crystal & case & functional & remark & result \\
\hline
substrate-free ZrO$_2$ film 6 cation layers thick, cut parallel to the (100) plane of the non-polar Pbcn crystal & 5.0 × 5.6 × 5.2 Å cell setting, bare surfaces, lateral lattice parameters relaxed, areas from the unrelaxed slab & r2SCAN+rVV10 & not checked against measurements; the Pbcn crystal isn't quite a minimum; the film left that phase as it relaxed, and what it became depends on the search & excess energy per surface area (mean of both faces, relative to the crystal) 1.645 J/m²; energy relative to the bulk monoclinic (P21/c) phase 640.5 meV per cation; magnitude of the difference between its faces' vacuum levels 0.26 eV \\
freestanding nanosheet of polar Pmn2_1-phase HfO$_2$ with (101) faces and 4 cation layers & indexed using lattice constants 3.4 × 5.1 × 3.8 Å, uncoated, each face named for its polarity prior to relaxation & r2SCAN on r2SCAN+rVV10 geometries & not checked against measurements; the film left that phase as it relaxed, and what it became depends on the search & excess energy per surface area (mean of both faces, relative to the crystal) 1.425 J/m²; energy relative to the bulk monoclinic (P21/c) phase 706.0 meV per cation; vacuum level at the polarization's positive face minus that at its negative face 0.00 eV \\
Pca2_1 Hf$_{0.5}$Zr$_{0.5}$O$_2$ (101) slab in vacuum (8 cation layers) & polar axis c, Hf and Zr in alternate planes, with 1 × (O²⁻ added on the positive face and O²⁻ taken off on the negative face) per 37 Å² cell & r2SCAN+rVV10 & not checked against measurements; includes the effect of the field from its faces' net charge; it may have no barrier to the lower form; only metastable & excess energy per surface area (mean of both faces, relative to the crystal) 2.317 J/m²; energy relative to the bulk monoclinic (P21/c) phase 703.9 meV per cation; energy change from the bare film (per pair of charges put on the faces, negative if favorable) 0.504 eV; energy above the lowest structure found for this film 63 meV per cation \\